DFT results

| compound | symmetry | system | method | remark | formation enthalpy [eV] |
|---|---|---|---|---|---|
| ordered Hf₀.₆Ti₀.₄N | I4/mmm | neutral H interstitial, 50-atom supercell, elemental reference states | r2SCAN meta-GGA | - | 1.79 |
| CuGaCl₂I₂ | P1 | neutral Cu-site vacancy, 36-atom supercell, elemental reference states | r2SCAN meta-GGA | - | 0.54 |
| La₂Pd₃AuSb₄ | P4̄m2 | neutral Au-on-La antisite, 30-atom supercell, elemental reference states | DFT (PBEsol) | doubtful: the cell's symmetry or starting geometry may have kept it from a lower structure | 4.41 |
| MgLa₂Rh₄Si₃ | P4̄m2 | neutral Rh-on-Si antisite (5-fold site), 30-atom supercell, elemental reference states | PET-OMat-S (machine-learned potential) | - | 1.98 |
| Rb2Mg3GeP4 | C222 | neutral H interstitial, 30-atom cell, from the pure elements | MACE-MPA-0 (machine-learned potential) | - | 0.10 |
| Sn₃Ge₉Si₂ | P1 | neutral Si-site vacancy (site 2 of 2), 28-atom supercell, elemental reference states | r2SCAN meta-GGA | - | 1.86 |
| La₅SnGe₂ | Fmmm | neutral Ge-site vacancy, 32-atom supercell, elemental reference states | r2SCAN meta-GGA | - | 2.81 |
| La₅PSe₄ | I4/mmm | neutral native Se interstitial, 30-atom supercell, elemental reference states | DFT (PBEsol) | - | 0.66 |
| Y₅HfN₆ | C2/m | neutral Y-site vacancy (site 3 of 3), 36-atom supercell, elemental reference states | r2SCAN+D3(BJ)-ATM | - | 5.37 |
| ordered TaW₀.₅Mo₀.₅ | Fm3̄m | neutral W-on-Ta antisite, 32-atom supercell, elemental reference states | r2SCAN meta-GGA | - | 0.05 |
| ordered In₀.₆Al₀.₄As₀.₂Sb₀.₈ | C2 | neutral In-on-Sb antisite (next to 1 Al and 3 In), 30-atom supercell, elemental reference states | DFT (PBEsol) | - | 1.69 |
| Ti₃Al₂ | R3̄m | neutral C interstitial, 35-atom host supercell, Ti-rich regime | r2SCAN meta-GGA | - | -0.37 |
| Ti₅Ni₄P₄ | P1̄ | neutral Ti-site vacancy (4-fold site), 26-atom supercell, elemental reference states | DFT (PBEsol) | doubtful: it relaxed to a cell whose proportions differ from the given one's by over 8% | 3.35 |
| Y₃SeS₂ | P3̄m1 | neutral Se-site vacancy, 24-atom supercell, elemental reference states | LAK | doubtful: it includes the strain energy of another functional's geometry | 3.55 |
| ordered Ta₀.₂Nb₀.₈C | R3̄m | neutral C-site vacancy (site 1 of 3), 40-atom supercell, elemental reference states | BEEF-vdW | doubtful: it includes the strain energy of another functional's geometry | 0.30 |
| BeSnPAs | Cc | neutral As-site vacancy, 32-atom supercell, elemental reference states | r2SCAN+SOC | doubtful: it includes the strain energy of another functional's geometry | 2.12 |
| In₅N₂As₂Sb | Cm | neutral In-site vacancy (site 1 of 5), 30-atom supercell, elemental reference states | HSE06 hybrid DFT | doubtful: it includes the strain energy of another functional's geometry | 2.78 |
| ordered W₀.₇₅Mo₀.₂₅Se₁.₇₅Te₀.₂₅ | Pm | neutral Te-on-Se antisite (site 4 of 7), 24-atom supercell, elemental reference states | optB88-vdW | doubtful: it includes the strain energy of another functional's geometry | 1.05 |
| YLu₂TaO₇ | Cmcm | neutral Lu-on-Y antisite, 44-atom supercell, elemental reference states | PET-OMat-S (machine-learned potential) | - | 0.11 |
| ScCoGa3 | Pm-3m | neutral Co vacancy, 30-atom cell, from the pure elements | HSE06 hybrid DFT | doubtful: it includes the strain energy of another functional's geometry | 1.31 |
| Mn5FeNi4 | P4/m | neutral Fe-on-Mn antisite (8-fold site), 30-atom cell, from the pure elements | HSE06 hybrid DFT | doubtful: it includes the strain energy of another functional's geometry | 0.17 |
| Hf₆PdGa₂ | P6̄2m | neutral Ga-site vacancy, 27-atom supercell, elemental reference states | PET-MAD-S 1.6 (machine-learned potential) | - | 3.23 |
| Hf₆MnSn₂ | P6̄2m | neutral Hf-site vacancy (13-fold site), 27-atom supercell, elemental reference states | r2SCAN meta-GGA | - | 2.28 |
| Ge₂Si | Cm | neutral Ge-on-Si antisite (site 1 of 4), 72-atom host supercell, Ge-rich regime | DFT (PBEsol) | - | 0.06 |
| Cs₂SbSnH | P1̄ | neutral native Sb interstitial, 30-atom supercell, elemental reference states | MACE-MPA-0+D3(BJ) (machine-learned potential) | - | 0.67 |
| YIn₃N₄ | Pm3̄m | neutral Y-site vacancy, 32-atom supercell, elemental reference states | PET-OMAD-S (machine-learned potential) | - | 9.57 |
| iron indium sulfide | I4̄2m | neutral native S interstitial, 35-atom supercell, elemental reference states | PET-OMat-S (machine-learned potential) | - | 1.40 |
| MnNiCl₆ | P3̄1m | neutral H interstitial, 24-atom supercell, elemental reference states | DFT-LDA | doubtful: it includes the strain energy of another functional's geometry | -0.14 |
| Zr₆CrN₇ | R3̄m | neutral Zr-site vacancy (site 2 of 3), 42-atom supercell, elemental reference states | HSE06 hybrid DFT | doubtful: it includes the strain energy of another functional's geometry | 3.07 |
| ordered Ta₀.₁₂₅Nb₀.₈₇₅As₀.₁₂₅P₀.₈₇₅ | P2 | neutral As-on-Nb antisite (site 3 of 5), 32-atom supercell, elemental reference states | r2SCAN meta-GGA | - | 4.58 |
| HfAuZn₄ | P6/mmm | neutral Zn-on-Hf antisite, 36-atom supercell, elemental reference states | SevenNet-l3i5 (machine-learned potential) | - | 1.47 |
| GaB₂P₃ | P3m1 | neutral P-site vacancy (site 5 of 6), 48-atom supercell, elemental reference states | PET-OMAD-S (machine-learned potential) | - | 3.06 |